Simulation summary

crystal  space group  system  functional  remark  result  measured
zirconium ditelluride (ZrTe2)  P-3m1  neutral Zr vacancy (V(Zr)), 27-atom simulation cell  PBE+D3(BJ)  -  average outward movement of the atoms coordinating the defect site -0.117 angstrom; largest atomic shift in the host crystal 1.037 angstrom  -
chalcopyrite copper indium sulfide  -  (110)-oriented surface, 7.9 Å thick film  PBEsol  -  E_vac − E_CBM 4.34 eV  CuInS2 (chalcopyrite, I-42d): electron affinity 4.04 eV
B2 CoFe  Pm-3m  -  PBEsol  -  a-axis lattice constant 2.799 angstrom  a = 2.856 Å (wairauite)
AlGaPAs  Cm  -  PBE  -  volume per atom 22.2 Å3/atom  -
LiYNCl  R3m  (11-20)-oriented surface, 3.5 Å thick film  MACE-MPA-0 (machine-learned potential)  -  surface energy per unit area 0.88 J m⁻²  -
InAl2P3  P3m1  (11-20)-oriented surface, 4.0 Å thick film  PET-OMAD-S+D3(BJ) (machine-learned potential)  -  surface energy per unit area 0.98 J m⁻²  -
GaAlP2  Pmc21  (010) surface, 6.7 Å film  PBEsol  -  E_vac − E_CBM 3.85 eV  -
ordered Ge0.8Si0.2  C2/m  Bi-on-Ge substitution (Bi(Ge)) (site 2 of 4), sublattice concentration 1/24  r2SCAN  doubtful: it includes the strain energy of another functional's geometry  ΔE_sub 1.56 eV  -
W2MoS3O6  Cmmm  -  PBE  -  ΔEf -1.18 eV atom⁻¹  -
PbS  -  neutral S vacancy in a sheet, 36-atom cell  LDA  -  vertical distance between the top and bottom atoms 2.931 angstrom; average outward movement of the atoms coordinating the defect site -0.146 angstrom; largest atomic shift in the host crystal 0.300 angstrom  -
copper (Cu)  -  (111) film, around 8 angstroms thick, outermost copper swapped out for palladium  LDA (VWN)  -  electronic DOS in a window of about ±0.2 eV centered on the Fermi energy 0.435 states/eV per atom  -
In2AlPAs2  Cm  -  PBE  -  mh* (harmonic average over directions) 0.094 m_0; polycrystalline shear modulus in the Voigt-Reuss-Hill approximation 31.72 GPa; E_VRH 80.53 GPa  -
rhodium metal (Rh)  P63/mmc  neutral O interstitial defect (O(i)), 36-atom simulation cell  PBEsol  -  electronic DOS in a window of about ±0.4 eV centered on the Fermi energy 1.377 states/eV per atom  -
Rb2Se3  Cmc21  -  PBEsol  -  ΔEf -0.80 eV atom⁻¹  -
FeCo2O4 spinel  -  -  RPBE  -  total magnetic moment per atom 0.57 μ_B/atom  saturation moment per atom 0.143 μB (spinel)
InGaAl2N4  P3m1  (11-20)-oriented surface, 8.1 Å thick film  PBE  -  surface energy per unit area 1.49 J m⁻²  -